Calculated properties

## bixbyite In2O3, O–O defect pair (O_i–O_i), charge +1, spin 1/2, about C1 symmetry, nucleus: In with 6 O at 2.09 to 2.23 Å, 2.2 Å from the atom with the most spin
DFT-HSE06 results
remark: the isotropic part lacks core polarization
isotropic part of the ¹¹⁵In hyperfine interaction: -31.7 MHz
¹¹⁵In dipolar hyperfine coupling T (A∥ = A_iso + 2T): -1.01 MHz

## InGaZnO4 (P2/m), substitutional Cr impurity at the Ga site, Ga and Zn ordered in rows, charge +2, spin 1/2, about Cs symmetry, nucleus: In with 6 O at 2.13 to 2.27 Å, 3.61 Å from the atom with the most spin, mean of 2 alike
r²SCAN on HSE06 geometries results
remark: the isotropic part lacks core polarization
isotropic part of the ¹¹⁵In hyperfine interaction: 35.8 MHz
¹¹⁵In dipolar hyperfine coupling T (A∥ = A_iso + 2T): 2.80 MHz